DFT results

When the (100) B2MgS6Sr2 surface (space group C2/m, #12) (4.8 Å slab) is calculated with GGA-PBEsol, the ionization energy is 4.37 eV.
We ran GGA-PBE on the (010) surface of wolframite-type MgWO4 (space group P2/c) (11.5 Å film) and found that its ionization energy is 6.99 eV.
We ran HSE on a sheet of HfPtS4 (space group P2/m) (1 layer) (remark: doubtful: the cells may differ in a second way, such as a distortion that only some of them made, so their differences needn't come from the stated change) and found that its ionization energy is 6.51 eV.
When the (100) AlGa2P3 surface (space group Imm2, #44) (3.9 Å slab) is calculated with GGA-PBE, the ionization energy is 5.63 eV.